DFT results

* HCHO(a) → HCO(a) + H(a) on the Ru(0001) surface with a preadsorbed oxygen density of 11.8 atoms/nm², surface cell area 1.02 nm²: rev-vdW-DF2 (remark: this method missed its lab check on clean surfaces' barriers; the barrier may be too high, as the path starts above the reactants' lowest state) forward activation barrier from the adsorbed reactant 0.64 eV, reverse barrier height, E_b,rev, from products at infinite separation on the surface 0.69 eV, transition-state destabilisation relative to the clean surface, both energies referenced to the gas (positive = less stable) 1.40 eV
* reaction Mo(CH2CHCH2)Cp(CO)2* → Mo(CH2CCH2)Cp(CO)2* + H* on Mo(111): rev-vdW-DF2 (remark: this method missed its lab check; the barrier may be far too high, as the path may not begin at the reactant's lowest pose) forward activation barrier from the adsorbed reactant 0.88 eV, transition-state level on the energy profile, with the gas-phase reactant as zero -4.01 eV
* *SiH(CH₃)₃ → *SiH(CH₃)₂ + *CH₃ on Ir(111) (CH₃ precoverage 7.8 nm⁻²), surface cell area 1.03 nm²: r2SCAN+rVV10//rev-vdW-DF2 (remark: the same calculation in rev-vdW-DF2 missed its lab check on clean surfaces' barriers; only an estimate, as no saddle converged) forward activation barrier from the adsorbed reactant 2.78 eV, transition-state level on the energy profile, with the gas-phase reactant as zero 2.44 eV, transition-state destabilisation relative to the clean surface, both energies referenced to the gas (positive = less stable) 1.99 eV
* CHCCCHCHO(ads) → CHCCCHCO(ads) + H(ads) on the Rh(100) surface: RPBE//rev-vdW-DF2 forward activation barrier from the adsorbed reactant 0.49 eV